Computed values

Formula; Symmetry; Case; Theory; Remark; Result
Al₂FeMnYC; Pmmm; -; DFT (PBEsol); doubtful: the cell and its end members may not have kept one structure; excess enthalpy over a mechanical mixture of P4/mmm YMn₂Al₂C and P4/mmm YFe₂Al₂C 9.855 meV atom⁻¹
hexagonal zinc selenide; -; -0.5% uniaxial strain parallel to [11-20]; rMS-RPBEl; -; "energy difference ΔE with respect to the unstrained lattice 0.132 meV atom⁻¹; uniaxial stress (+ tensile, − compressive) -0.376 GPa"
Ba2RuTaO6; Fm-3m; -; PET-OMat-S (machine-learned potential); -; bulk modulus K 162 GPa
kusachiite (copper bismuth oxide); -; -; SevenNet-0 (machine-learned potential); not the ground state; lowest q = 0 optical phonon frequency ν_opt (minus sign if imaginary) 39.74 cm^-1
Na₂SiSeO₆; R3; (11-20)-plane biaxial strain: +2.25%, cell clamped out of plane; PET-OMat-S (machine-learned potential); -; "energy difference ΔE with respect to the unstrained lattice 6.977 meV atom⁻¹; mean in-plane stress σ∥ (positive = tensile) 4.273 GPa"
PdZn3; Cmcm; -; PET-OMat-S (machine-learned potential); -; average volume per atom 14.6 A^3/atom
Sr2MgS3; P-3m1; -; r2SCAN meta-GGA; -; average electron effective mass 0.44 m_0
MnGe₂I₆; C2/m; in the unit cell of MgGe₂I₆; HSE06 hybrid DFT; -; calculated Eg 2.94 eV
Au₃Zn; Pm-3m; -; r2SCAN meta-GGA; -; "average DOS within approximately ±0.2 eV of the Fermi level 0.299 states/eV per atom; avg. Fermi velocity vF 11.40 10⁵ m/s"
Ni₄Ti; I4/m; -; HSE06 hybrid DFT; -; "average DOS within approximately ±0.2 eV of the Fermi level 0.774 states/eV per atom; isotropic shear modulus μ (Hill approximation) 62.32 GPa; Young's modulus (Voigt–Reuss–Hill average) 169.7 GPa; C11 276.5 GPa; C12 153.6 GPa; C13 182.6 GPa"
Y₆Ge₂Te₃Se; C2; -; r2SCAN meta-GGA; -; enthalpy of formation -1.59 eV atom⁻¹
Sc4InGaN6; P2/m; -; r2SCAN meta-GGA; -; lowest q = 0 optical phonon frequency ν_opt (minus sign if imaginary) 92.66 cm^-1